{"compound": "perovskite SrCrO3", "method": "r2SCAN", "K0 [GPa]": 194, "experimental value": "bulk modulus = 178 GPa (perovskite, 298 K, high-pressure x-ray diffraction)"}